Simulation summary

[PBE0@PBE] rhombohedral NbTaNa₂O₆ (R-3, #148): computed smallest direct gap = 4.813 eV
[GGA-PBE] A15 Nb₃Si (Pm-3n, #223), neutral niobium vacancy defect, 32-atom supercell: mean outward shift of the defect site's first shell of neighbours = 0.004 Å, largest shift of a host atom = 0.232 Å
[PET-OMAD-S (machine-learned potential)] orthorhombic SnGe (Pmma, #51), (100) facet, 10.8-Å-thick slab passivated with hydrogen: surface energy relative to the bulk and H2 molecules = 0.341 J/m²
[SevenNet-l3i5+D3(BJ) (machine-learned potential)] rhombohedral GaInAsSb (R3m, #160), neutral antimony antisite on the arsenic site, 28-site supercell, all Δμ = 0 relative to the elemental phases: formation energy = 0.42 eV
[GGA-PBEsol] trigonal Zr₃C₂N (P-31m, #162): volume = 12.4 Å³/atom
[GGA-PBEsol] trigonal In₃P₂As (P3m1, #156), neutral indium interstitial, 24-site supercell, all Δμ = 0 relative to the elemental phases (remark: doubtful: it includes the strain energy of another functional's geometry): formation energy = 2.34 eV
[HSE06@PBE] vacancy-ordered double perovskite SnCs₂Cl₆, (111) facet, 11.9-Å-thick slab: computed smallest direct gap = 4.176 eV [experiment: bulk SnCs2Cl6 (vacancy-ordered double perovskite, Fm-3m): band gap = 3.9 eV]
[GGA-PBEsol] orthorhombic Bi₂ZnO₆ (Pmn2₁, #31): bulk modulus = 89 GPa
[rSCAN] rock-salt AlAs (Fm-3m, #225), (001) facet, 13.1-Å-thick slab (remark: doubtful: it includes the strain energy of another functional's geometry): surface energy = 0.46 J/m2
[GGA-PBE] Ge3N4 (P31c), C substituting for N (site 1 of 4), 1 in 16: net spin moment of the cell = 0.999 μB, largest spin moment on one atom = 0.388 μB
[GGA-PBEsol] orthorhombic TaZrSi₄ (F222, #22), (110) facet, 8.5-Å-thick slab: mean distance to the nearest neighbour = 2.546 Å, distance between the film's outermost nuclei = 7.707 Å, shortest distance between two atoms = 2.474 Å
[DFT-LDA] orthorhombic Hf₃CN₂ (Immm, #71), (001) facet, 9.6-Å-thick slab (remark: doubtful: it includes the strain energy of another functional's geometry): surface energy = 3.19 J/m2